Computed values

Ge1 Pu1 Rb1 Te3 [P21/m] was studied in r2SCAN+rVV10, where its volume equals 37.4 Å³/atom.
Within r²SCAN, Au2 Cs2 Tl1 [C2/c] is found to have a volume of 36.5 Å³/atom.